DFT results

When a 2D sheet of Au2SbF8 [#12] (thickness 1 layer) is calculated with LDA (remark: doubtful), the vacuum work function is 8.45 eV.

We ran HSEsol+SOC on the (11-20) surface of BaSrIrGa [R3m] (4.3 Å film) and found that its vacuum work function is 2.50 eV.

When the neutral V_Ag defect (site 2 of 4) in Ag5Cu3 [#8] (32-atom cell, Cu-rich growth conditions) is calculated with PET-OMAD-S (machine-learned potential), the energy of formation is 1.21 eV.

We ran HISS+SOC on the (010) surface of Ta2NiGe [P21/m] (7.2 Å film) and found that its calculated energy band gap is 0.00 eV.

We ran HSE06 on La2RhSn4 [#38] and found that its density of states within about 0.2 eV of the Fermi energy is 0.421 states/eV per atom.

When the neutral Co_Nb defect (next to 12 Co, 3 Nb and 1 Ta) in TaNb3Co8 [#156] (36-atom simulation cell, with respect to the elemental phases) is calculated with r2SCAN, the energy of formation is 0.21 eV.

We ran LDA on a neutral Ge vacancy (site 1 of 7) in SnGe13 [Imm2] (28-atom cell, Ge-rich) and found that its energy of formation is 1.79 eV.

When the (001) surface of IrPTe [P213] (15.1 Å film) is calculated with r2SCAN, the calculated Eg^dir is 0.584 eV.

We ran r2SCAN on the neutral V_In defect in Mg5ZnIn2 [#12] (32-atom simulation cell, with respect to the elemental phases) and found that its energy of formation is 0.78 eV.

When Sr2Ca2MgCdP4 [Cm] is calculated with PET-OMat-S (machine-learned potential), the formation energy from the elements is -1.01 eV per atom.

We ran HSE06 on ZrAgAl(110) [#63] (film 9.1 angstroms in thickness) (remark: doubtful: it includes the strain energy of another functional's geometry) and found that its specific surface energy is 1.81 J/m2.

We ran TM on Al substituting for Ge (9-fold site) in Ca5Ge3 [I4/mcm] (1 in 12) (remark: doubtful: it includes the strain energy of another functional's geometry) and found that its ΔE_sub is 1.59 eV.

When WMo3Se4Te4 [Pmm2] is calculated with DD-RSH-CAM, the calculated width of the largest electronic gap close to EF is 1.172 eV and the calculated HOMO-LUMO energy gap ΔEHL is 1.172 eV.

We ran PBEsol on a (100) film of Sc2Zn2Sn (about 10 Å thick (on the ordered crystal's own axes), with Hf for the outermost Sc) and found that its calculated energy band gap is 0.00 eV.

When Cu2CdGeSe4(010) [#31] (film 13.7 angstroms in thickness) is calculated with HISS (remark: doubtful: it includes the strain energy of another functional's geometry), the specific surface energy is 0.62 J/m2.

We ran r2SCAN on Ag6Cd2HgSn3S6Se6 [#1] (remark: doubtful: the gap is so narrow that the bands may be inverted) and found that its electron band mass is 0.06 m_0.